Simulation summary

* orthorhombic CdHg4SSe4 (#44): PET-MAD-S 1.6 (machine-learned potential) formation enthalpy -0.4 eV/atom
* rhombohedral Y2ScAlN4 (#160): PBEsol formation enthalpy -1.7 eV/atom
* YRuB (P-62m): PBEsol formation enthalpy -0.3 eV/atom
* trigonal Al2YSc3O9 (#156): MACE-MPA-0 (machine-learned potential) formation enthalpy -3.2 eV/atom
* trigonal ordered TiS1.5Se0.5 (#156): LDA formation enthalpy -1.4 eV/atom
* MnFe2Pd4Ni5 (Pmm2): LDA (remark: doubtful: it includes the strain energy of another functional's geometry) formation enthalpy 0.0 eV/atom
* hexagonal Eu5AgSn3 (#193): PBE+U formation enthalpy -0.5 eV/atom
* tetragonal InGaAl2N4 (#111): SevenNet-l3i5 (machine-learned potential) formation enthalpy -0.8 eV/atom